First-principles data

* AuAl (space group P21/m): hybrid DFT (HSE06) (remark: not checked against measurements) product ρλ of resistivity and mean free path (constant mean free path, xx, along a) 19.7 ×10⁻¹⁶ Ω m², product ρλ of resistivity and mean free path (constant mean free path, yy, along b) 15.1 ×10⁻¹⁶ Ω m², product ρλ of resistivity and mean free path (constant mean free path, zz) 9.95 ×10⁻¹⁶ Ω m², product ρλ of resistivity and mean free path (constant mean free path, xz) 1.12 ×10⁻¹⁶ Ω m², product ρλ of resistivity and mean free path (constant mean free path, averaged over directions) 13.7 ×10⁻¹⁶ Ω m²
* β1-Ni3Si: LAK (remark: not checked against measurements) product ρλ of resistivity and mean free path (constant mean free path) 21.9 ×10⁻¹⁶ Ω m²
* 1T-RhTe2 (space group P-3m1), r2SCAN structure: hybrid DFT (HSE06) (remark: without dispersion, so weakly bound layers or chains may lie too far apart) product ρλ of resistivity and mean free path (constant mean free path, along a) 12.3 ×10⁻¹⁶ Ω m², product ρλ of resistivity and mean free path (constant mean free path, along c) 25.2 ×10⁻¹⁶ Ω m², product ρλ of resistivity and mean free path (constant mean free path, from the conductivity's mean over directions) 14.8 ×10⁻¹⁶ Ω m²
* D019 MoRh3, r2SCAN structure: r2SCAN + spin-orbit coupling product ρλ of resistivity and mean free path (constant mean free path, along a) 9.91 ×10⁻¹⁶ Ω m², product ρλ of resistivity and mean free path (constant mean free path, along c) 7.87 ×10⁻¹⁶ Ω m², product ρλ of resistivity and mean free path (constant mean free path, from the conductivity's mean over directions) 9.12 ×10⁻¹⁶ Ω m²
* NaSn2As2 (space group R-3m), r2SCAN structure: hybrid DFT (HSE06) (remark: without dispersion, so weakly bound layers or chains may lie too far apart) product ρλ of resistivity and mean free path (constant mean free path, along a) 29.7 ×10⁻¹⁶ Ω m², product ρλ of resistivity and mean free path (constant mean free path, along c) 62.8 ×10⁻¹⁶ Ω m², product ρλ of resistivity and mean free path (constant mean free path, from the conductivity's mean over directions) 36.1 ×10⁻¹⁶ Ω m²
* FeB-type YPt, r2SCAN structure, axes b < c < a: hybrid DFT (HSE06) product ρλ of resistivity and mean free path (constant mean free path, along a) 14.4 ×10⁻¹⁶ Ω m², product ρλ of resistivity and mean free path (constant mean free path, along b) 13.4 ×10⁻¹⁶ Ω m², product ρλ of resistivity and mean free path (constant mean free path, along c) 24.7 ×10⁻¹⁶ Ω m², product ρλ of resistivity and mean free path (constant mean free path, from the conductivity's mean over directions) 16.3 ×10⁻¹⁶ Ω m²
* rock-salt HfN (space group Fm-3m): DFT (r2SCAN) (remark: not checked against measurements) product ρλ of resistivity and mean free path (constant mean free path) 6.58 ×10⁻¹⁶ Ω m²
* Lu2Ni12P7 (space group P-6), r2SCAN structure: DFT (r2SCAN) product ρλ of resistivity and mean free path (constant mean free path, along a) 60.3 ×10⁻¹⁶ Ω m², product ρλ of resistivity and mean free path (constant mean free path, along c) 13.7 ×10⁻¹⁶ Ω m², product ρλ of resistivity and mean free path (constant mean free path, from the conductivity's mean over directions) 28.3 ×10⁻¹⁶ Ω m²
* CrB-type TaB: LAK (remark: not checked against measurements) product ρλ of resistivity and mean free path (constant mean free path, along a) 19.4 ×10⁻¹⁶ Ω m², product ρλ of resistivity and mean free path (constant mean free path, along b) 13.2 ×10⁻¹⁶ Ω m², product ρλ of resistivity and mean free path (constant mean free path, along c) 13.1 ×10⁻¹⁶ Ω m², product ρλ of resistivity and mean free path (constant mean free path, averaged over directions) 14.7 ×10⁻¹⁶ Ω m²
* Li4Ba3Sb4 (space group Immm), r2SCAN structure, axes a < b < c: DFT (r2SCAN) (remark: without dispersion, so weakly bound layers or chains may lie too far apart; its Fermi surface is small, so slight doping could change this greatly; it has a gap, or nearly one, in some functional, so may be no metal) product ρλ of resistivity and mean free path (constant mean free path, along a) 497 ×10⁻¹⁶ Ω m², product ρλ of resistivity and mean free path (constant mean free path, along b) 232 ×10⁻¹⁶ Ω m², product ρλ of resistivity and mean free path (constant mean free path, along c) 5370 ×10⁻¹⁶ Ω m², product ρλ of resistivity and mean free path (constant mean free path, from the conductivity's mean over directions) 461 ×10⁻¹⁶ Ω m²
* TaNiAs (space group Pnma), r2SCAN structure, axes b < a < c: DFT (PBEsol) product ρλ of resistivity and mean free path (constant mean free path, along a) 44.3 ×10⁻¹⁶ Ω m², product ρλ of resistivity and mean free path (constant mean free path, along b) 50.1 ×10⁻¹⁶ Ω m², product ρλ of resistivity and mean free path (constant mean free path, along c) 49.5 ×10⁻¹⁶ Ω m², product ρλ of resistivity and mean free path (constant mean free path, from the conductivity's mean over directions) 47.8 ×10⁻¹⁶ Ω m²
* tetragonal SnP: hybrid DFT (HSE06) (remark: not checked against measurements) product ρλ of resistivity and mean free path (constant mean free path, along a) 8.95 ×10⁻¹⁶ Ω m², product ρλ of resistivity and mean free path (constant mean free path, along c) 72.7 ×10⁻¹⁶ Ω m², product ρλ of resistivity and mean free path (constant mean free path, averaged over directions) 12.6 ×10⁻¹⁶ Ω m²